First-principles data

Ag6NbSbSe6Te2 (R3m, rhombohedral) by N12-SX (remark: doubtful: it includes the strain energy of another functional's geometry) -> mixing energy relative to Ag3NbSe3Te and Ag3SbSe3Te in the R3m structure -1.441 meV per atom